Simulation summary

crystal & symmetry & theory & remark & electron effective mass [electron masses] \\
\hline
Ni3PtO8 & P-3m1 & rev-vdW-DF2 & doubtful & 0.99 \\